First-principles data

With r²SCAN, we obtain for a C dangling bond (backed by three Si, a C adatom over a second-layer C) with added H near the interface of nitrided SiO2 on the polar faces of 4H-SiC (0.4 Å into the amorphous SiO2 from interface 1, the Si face, (0001), of 4H-SiC against nitrided SiO2) (remark: one site in one model; one charge is only metastable; a lower structure may be missing; the defect moves or rebonds away from this site; a nearby site is lower; a lower state of another sort isn't counted; the same calculation in HSE06 missed its lab check) a transition level above valence band of 4H-SiC (+2/+1) of -0.23 eV.